formula  case  theory  remark  isotropic part of the ⁴⁷Ti hyperfine tensor [MHz]  dipolar hyperfine constant T for ⁴⁷Ti (A∥ = a_iso + 2T) [MHz]
rutile (TiO2)  substitutional copper impurity at the titanium site (Cu_{Ti}), charge -1, spin 1, about D2h symmetry, nucleus: Ti with 6 O at 1.90 to 1.99 Å, 2.92 Å from the atom with the most spin, mean of 2 alike  DFT-HSE06  hardly checked against measurements for such a metal  0.89  0.17
tetragonal SrTiO3  strontium monovacancy (V_{Sr}), charge -1, spin 1/2, about C1 symmetry, nucleus: Ti with 6 O at 1.85 to 2.08 Å, 2.08 Å from the atom with the most spin, mean of 2 alike  r2SCAN on HSE06 geometries  this charge is never the stable one; some of the distortion may be the host's own; in a test radical the isotropic part was over 25% off the all-electron value  4.34  -0.18